Simulation summary

SrNb8O14 (Pbam, no. 55), Li interstitial defect (Li_i) by DFT-r2SCAN → relaxation volume of one Li interstitial 5.8 Å3, net cell magnetic moment change ΔM for one added Li atom 0.00 Bohr magnetons